According to GGA-PBEsol, ordered Hf₀.₂₅Zr₀.₂₅Ti₀.₅N [P4mm] has an electronic density of states near the Fermi level (within about 0.2 eV) of 0.387 states/eV per atom, a shear modulus (VRH average) of 173.7 GPa, a Young's modulus (Voigt–Reuss–Hill average) of 429.9 GPa, an elastic stiffness c11 of 503.4 GPa, an elastic stiffness c12 of 225.2 GPa and an elastic stiffness c13 of 106.7 GPa.
According to HSE, Ge at the Ga position in niobium gallium carbide MAX phase (1 out of 8) has an energy of substitution of 0.12 eV.
At the GGA-PBEsol level, the RuPdZnGa (110) surface [F4̄3m] (6.4 Å thin film) shows an electronic density of states near the Fermi level (within about 0.2 eV) of 0.684 states/eV per atom.
According to r²SCAN+D3(BJ), MoRh₄Pt₄ [I4/mmm] (remark: doubtful: it includes the strain energy of another functional's geometry) has a heat of formation of -0.20 eV per atom.
At the r²SCAN level, the TiV₂N (100) surface [P4/nmm] (9.0 Å thin film) shows a workfunction of 3.49 eV.
At the PBEsol+DMFT level, the Mg₄NiO₅ (100) surface [C2/m] (8.6 Å thin film) shows a largest lasting magnetic moment of any d shell in the paramagnetic regime of 1.856 μB and a largest unscreened (instantaneous) d-shell local moment of 1.893 μB.
According to r²SCAN, Zr2CoS4 [Cm] has an electronic density of states near the Fermi level (within about 0.2 eV) of 0.242 states/eV per atom, a DOS spin polarization near EF of -88.85 % and a maximum atom-resolved spin moment of 1.293 μB.
According to DFT-LDA, a free-standing 2D crystal of ordered MoTe₀.₂₅Se₀.₅S₁.₂₅ has a theoretical Eg of 1.56 eV.
According to r²SCAN, Ga substituting for Al (site 1 of 2) in Cu3Al [P3m1] (12.5% Ga) (remark: doubtful: differences from other cells or methods may come from unequal k-meshes, smearings or other settings) has a cell parameter a of 2.637 Å and a unit-cell edge length c of 16.39 Å.
At the vdW-DF-C09 level, the BiGaO₃ (001) surface [P2₁/c] (11.3 Å thin film) shows an ionisation energy of 5.80 eV.
At the r²SCAN+D4 level, the CsK₂Br₃ (010) surface [Immm] (13.7 Å thin film) shows an ionisation energy of 6.04 eV.
At the BEEF-vdW level, Te at the Bi position in In₃Bi₃Se₈ [R3̄m] (1 out of 6) shows an electronic density of states near the Fermi level (within about 0.4 eV) of 0.255 states/eV per atom.